DFT results

According to HSE06 (partly with r2SCAN force constants) + T-matrix and Boltzmann transport, Cl on N's site in wurtzite AlN (P63mc) (neutral, Cl relaxed off the site, averaged over directions) (remark: the same calculation in r2SCAN missed its lab check; the change in the bonds probably reaches beyond the atoms calculated; rough, as it's largely extrapolated to long waves) has a lattice thermal conductivity at 300 K (1e21 defects/cm³) of 24.7 W/(m K).
According to HSE06 (partly with r2SCAN force constants) + T-matrix and Boltzmann transport, a H dopant on a N site in beta-silicon nitride (P6_3/m, no. 176) (2c (on the threefold axis) N site, charge +2, no free-carrier scattering, 1e20 defects/cm³, averaged over directions) (remark: the same calculation in r2SCAN missed its lab check on dopants that give free carriers; the defect's scattering is probably a little low; this method makes the pure crystal's conductivity far too high; rough, as a distortion around the defect is nearly unstable) has a lattice thermal conductivity at 300 K (free paths limited by boundaries to 20 nm) of 18.4 W/(m K), a lattice thermal conductivity at 300 K (free paths limited by boundaries to 100 nm) of 35.7 W/(m K) and a lattice thermal conductivity at 300 K (free paths limited by boundaries to 1000 nm) of 60.2 W/(m K).
At the PBEsol (partly with r2SCAN force constants) + T-matrix and Boltzmann transport level, a P dopant on a Ga site in ZnInGaO4 (indium gallium zinc oxide) (R3m, no. 160) (ordered model, charge +2, no free-carrier scattering, 1e20 defects/cm³) (remark: the same calculation in r2SCAN missed its lab check on dopants that give free carriers; the defect's scattering is probably a little low; the real, disordered material conducts heat much less well) shows a lattice thermal conductivity at 300 K (perpendicular to c) of 21.7 W/(m K) and a lattice thermal conductivity at 300 K (along c) of 17.1 W/(m K).
At the HSE06 (partly with r2SCAN force constants) + T-matrix and Boltzmann transport level, Zr on Ga's site in zinc-blende GaAs (F-43m) (charge +1, no free-carrier scattering) (remark: the same calculation in r2SCAN missed its lab check on dopants that give free carriers; the defect's scattering is probably a little low; from a small supercell, whose images affect the defect strongly) shows a lattice thermal conductivity at 300 K (1e17 defects/cm³) of 46.1 W/(m K), a lattice thermal conductivity at 300 K (1e18 defects/cm³) of 45.5 W/(m K), a lattice thermal conductivity at 300 K (1e19 defects/cm³) of 40.6 W/(m K), a lattice thermal conductivity at 300 K (1e20 defects/cm³) of 25.3 W/(m K) and a lattice thermal conductivity at 300 K (1e21 defects/cm³) of 10.1 W/(m K).